## gas-phase dissociative ionization e⁻ + Nb(NtBu)F2 → NbF2⁺ + NtBu + 2 e⁻
ωB97M-V//ωB97X-D3(BJ) results
remark: not checked against measurements
thermodynamic threshold energy at 0 K: 13.01 eV